Computed values

| crystal | symmetry | case | theory | remark | result |
|---|---|---|---|---|---|
| HfCu2Se3 | C2/m | Cu(Hf) | HSE06 | - | double acceptor level (-/2-) above Ev 0.50 eV; double acceptor level (-/2-) below Ec 0.77 eV; triple acceptor level (2-/3-) above Ev 1.25 eV; triple acceptor level (2-/3-) below Ec 0.02 eV |
| Cd2Mg2TeSe3 | C2 | Ho(Cd) | HSE06 | 4f levels left out | donor level (+/0) above Ev 2.35 eV; donor ionization energy (+/0) 0.04 eV |
| andalusite (Al2SiO5) | - | Vac(O), Wyckoff position 4g (0.08, 0.14, 0) | HSE06 | further charges may be stable | transition level (2+/0) above Ev 3.39 eV; transition level (2+/0) below Ec 3.43 eV |
| InCdPS | R3m | Cd(In) | r2SCAN+rVV10 with HSE06 band edges | - | acceptor ionization energy (0/-) 0.06 eV; acceptor level (0/-) below Ec 1.52 eV |